[HSE] Se3V2 (P21/m, No. 11) (remark: doubtful: it includes the strain energy of another functional's geometry): formation energy = -0.81 eV per atom
[r2SCAN+SOC] AgIrMoW (Pmma, No. 51) (remark: doubtful: it includes the strain energy of another functional's geometry): formation energy = 0.18 eV per atom
[r2SCAN+rVV10] AgCoCu (C2/m, No. 12) (remark: doubtful: it includes the strain energy of another functional's geometry): formation energy = 0.23 eV per atom
[DFT-LDA] CuHfPdPt (I-4m2, No. 119) (remark: doubtful: it includes the strain energy of another functional's geometry): formation energy = -0.78 eV per atom
[DFT-LDA] AlGa3Pt2Si2Sr2 (C2, No. 5) (remark: doubtful: it includes the strain energy of another functional's geometry): formation energy = -0.75 eV per atom
[PET-OMAD-S+D3(BJ) (machine-learned potential)] BaSrAl4S4Se4 (C222): formation energy = -1.40 eV per atom
[r2SCAN+SOC] Al3InP2Sb2 (R3m, No. 160) (remark: doubtful: it includes the strain energy of another functional's geometry): formation energy = -0.38 eV per atom
[DFT-LDA] Ba2S3Y (P-3m1, No. 164) (remark: doubtful: it includes the strain energy of another functional's geometry): formation energy = -2.33 eV per atom
[MACE-MPA-0+D3(BJ) (machine-learned potential)] CrN2 (P-6m2): formation energy = -0.37 eV per atom
[HSE] MoSe8Ti2Zr (C2/m, No. 12), 2D sheet, number of layers: 1 (remark: doubtful: it includes the strain energy of another functional's geometry): formation energy = -1.12 eV per atom
[WC] AlGaHfMgO6 (R3, No. 146) (remark: doubtful: it includes the strain energy of another functional's geometry): formation energy = -2.81 eV per atom
[MS-B86bl] Nb4IrRhAl6 (P-3m1): formation energy = -0.64 eV per atom
[r²SCAN] Ga5La3O14Sn (P321, No. 150): formation energy = -2.68 eV per atom
[r²SCAN] LaSn6V6 (P6/mmm, No. 191): formation energy = -0.22 eV per atom
[GGA-PBEsol] Ni3W (I4/mmm, No. 139): formation energy = -0.11 eV per atom
[rev-vdW-DF2] InLaPdPt (R3m, No. 160) (remark: doubtful: it includes the strain energy of another functional's geometry): formation energy = -0.81 eV per atom
[r2SCAN+SOC] CaHf4Zn5 (P4/mmm, No. 123) (remark: doubtful: it includes the strain energy of another functional's geometry): formation energy = -0.21 eV per atom
[MACE-MPA-0 (machine-learned potential)] AlFeMnMo (F-43m, No. 216): formation energy = -0.21 eV per atom
[SCAN+rVV10] BeMn5Te6 (Cm, No. 8) (remark: not the ground state; doubtful: it includes the strain energy of another functional's geometry): formation energy = -0.38 eV per atom
[GGA-PBEsol] HfIr10Ta5 (P2/m, No. 10): formation energy = -0.61 eV per atom
[GGA-PBEsol] GaO4Rh (I41md, No. 109): formation energy = -1.18 eV per atom
[r²SCAN] CoMn2Pd8 (C2/m, No. 12) (remark: doubtful: it includes the strain energy of another functional's geometry): formation energy = -0.25 eV per atom
[HSE] MgIr2 (P63/mmc) (remark: doubtful: it includes the strain energy of another functional's geometry): formation energy = -0.31 eV per atom
[r2SCAN+D3(BJ)] Ca3InO (Pm-3m, No. 221): formation energy = -1.62 eV per atom